First-principles data

A-lanthana, Ge_La defect, charge -2, spin 1/2, about C1 symmetry, nucleus: La with 7 O at 2.34 to 2.88 Å and 1 Ge at 3.25 Å, 3.25 Å from the atom with the most spin
functional: HSE06
remark: this charge is never the stable one; the isotropic part lacks core polarization
isotropic hyperfine constant a_iso of ¹³⁹La: -9.04 MHz
¹³⁹La dipolar hyperfine term A_dip (A∥ = A_iso + 2A_dip): 0.81 MHz